[PET-MAD-S 1.6 (machine-learned potential)] ordered Pd3PtGe0.5Si3.5 [#6]: polycrystalline shear modulus in the Voigt-Reuss-Hill approximation = 68.87 GPa, aggregate Young's modulus Y (VRH) = 179.7 GPa, frequency of the highest optical mode at Γ in the computed cell = 386.5 cm-1, ΔE_mix vs. Pm Pt8GeSi7 and Pm Pd8GeSi7 = -15.97 meV/atom